Crystal; Theory; Lattice constant a [Å]; measured
rock-salt LiCl; PBE+D3; 5.036; a = 5.14 Å (298 K)